crystal	space group	case	expt.	method	remark	result
orthorhombic Cu₂O₃ (copper(III) oxide)	Fdd2	(0 1 0)-oriented surface, 11.9-Å-thick slab	-	HSE06	-	surface energy 1.30 J m-2
orthorhombic Sc₃NiCu₂(0 1 0) surface	Cmmm	6.7-Å-thick slab	-	r²SCAN	-	mean density of states in a window of roughly ±0.2 eV centred on EF 0.735 states/eV per atom
monoclinic Sc₅Ir₆Sn	C2/m	neutral interstitial boron (Bᵢ), 24 atoms per supercell, pure elements as reference	-	optB88-vdW	doubtful: it includes the strain energy of another functional's geometry	E_f 2.04 eV
Zr4OsRu3Fe4Sn4	P-43m	-	-	PET-OMat-S (machine-learned potential)	-	bulk modulus 169 GPa
D03 Fe₃Ga	Fm3̄m	-	ordered moment 2.18 μB (for Fe, 298 K, site D)	optB88-vdW	-	mean density of states in a window of roughly ±0.4 eV centred on EF 1.036 states/eV per atom; spin polarisation of the electronic states near the Fermi level -22.46 %; maximum spin magnetic moment on a single atom 2.330 Bohr magnetons
NbNi5	F-43m	V substituting for Nb, 1 in 4	-	r²SCAN	-	lattice constant a 6.504 Å; ⟨dNN⟩ (dopant site, 16-fold coordination) 2.707 Å; volume change per atom -1.154 %
rhombohedral Cs₃Rb₂AuBi₂	R3̄m	-	-	LDA	-	atomic volume 40.1 Å^3/atom
monoclinic Ti₄Co₂Al₅	P2/m	-	-	HSEsol	-	atomic volume 14.8 Å^3/atom
monoclinic Li₂YBiTe₄	P2/m	-	-	TPSSh	-	calculated largest energy gap near the Fermi level 1.836 eV; calculated E_LUMO − E_HOMO 1.836 eV
tetragonal LaRhSn₅	P4/mmm	-	-	optPBE-vdW	-	mean density of states in a window of roughly ±0.4 eV centred on EF 0.516 states/eV per atom
rhombohedral Ba₄Sr₃CaTe₈	R3̄m	-	-	r²SCAN+rVV10	-	orientationally averaged effective hole mass (harmonic average) 0.434 m0
monoclinic VPtS₄	C2/m	2D slab, 1-layer-thick film	-	LDA	-	net magnetization 0.13 Bohr magnetons per atom
tetragonal ordered Zr₀.₅Ti₁.₅Ge(1 0 0) surface	I4mm	3.7-Å-thick slab	-	r²SCAN+SOC	-	electron work function 3.67 eV
orthorhombic In₂Al₃P₃As₂(0 1 0) surface	Imm2	8.1-Å-thick slab	-	HSE06	-	average nearest-neighbour interatomic distance 2.417 Å; distance between the top and bottom atomic planes of the slab 6.680 Å; closest atom–atom distance 2.338 Å
trigonal La₃In₂Ge(101̄0) surface	P3̄m1	4.7-Å-thick slab	-	r²SCAN	-	average nearest-neighbour interatomic distance 3.183 Å; distance between the top and bottom atomic planes of the slab 2.967 Å; closest atom–atom distance 3.170 Å
LuScH2O2Se2	Pm	-	-	HSE06	-	mass density 5.610 g/cc; average nearest-neighbour interatomic distance 1.726 Å; mean Lu–neighbor distance (3 nearest neighbors) 2.301 Å; mean Sc–neighbor distance (3 nearest neighbors) 2.223 Å